Computed values

| compound | symmetry | system | method | result |
|---|---|---|---|---|
| Ca2ZnSb2 | C2/m | - | SG4 | DOS within ~0.2 eV of E$_{F}$ 0.199 states/eV per atom |
| NbV4Rh | F-43m | -3% uniaxial strain along [001] | DFT (r2SCAN) | DOS within ~0.2 eV of E$_{F}$ 1.219 states/eV per atom; strain energy 7.130 meV atom⁻¹; uniaxial stress (+ tensile, − compressive) -5.300 GPa |